bare (110) face of GaAs, surface As atom (bonded to 3 Ga; level with the surface's top heavy atom; one of 6 alike) / r2SCAN on r2SCAN+rVV10 geometries / Q_Bader of As (ground state): -0.60 e / Bader charge of As with the core hole (hole charge included): -0.66 e